Simulation summary

When the reaction Hf(NH3)F3* → Hf(NH2)(HF)F2* on Hf/N-terminated HfN(100) is calculated with RPBE//rev-vdW-DF2 (remark: this method puts whole depositions too far uphill), the reaction energy (each species adsorbed separately) is 1.62 eV. When the etch step (*Ge)GeI3 → *GeI + GeI2(g) (GeI2 leaving; once the site has reacted with 2 HI) on (111) surface of germanium with one H atop every top-layer Ge atom (1.25 nm^2 surface supercell) is calculated with r2SCAN+rVV10 (remark: this method missed its lab check on desorption), the reaction energy (to the separated products) is 0.84 eV and the desorption energy of the gaseous product is 0.58 eV.